As4Cu3Sr2 (No. 115)
functional: r2SCAN
reflectance (450 nm): 40 %
reflectance (550 nm): 41 %
reflectance (633 nm): 44 %
reflectance (650 nm): 43 %

Al3Mg2 (No. 166)
functional: r2SCAN
reflectance (450 nm): 91 %
reflectance (550 nm): 89 %
reflectance (633 nm): 87 %
reflectance (650 nm): 88 %